Simulation summary

Nb$_8$Mn$_5$Fe$_3$ [No. 221] by mBEEF (remark: doubtful: it includes the strain energy of another functional's geometry) → NbMn–NbFe mixing energy (Pm-3m endmembers as reference) 14.91 meV per atom
Nb$_4$MnFe$_3$ [No. 229] by HISS (remark: doubtful: it includes the strain energy of another functional's geometry) → NbMn–NbFe mixing energy (Pm-3m endmembers as reference) -46.23 meV per atom